DFT results

Compound  Space group  System  Method  Result
intermetallic Sr3Pt4Zn4  I-42m  neutral platinum vacancy defect (VPt), 33-atom cell, chemical potentials of the pure elements  DFT-r2SCAN  formation energy 1.46 eV
Ca2Pd6Si (calcium palladium silicide)  R-3m  (0001) surface, 5.0 Å thick film  mBEEF  work function 4.46 eV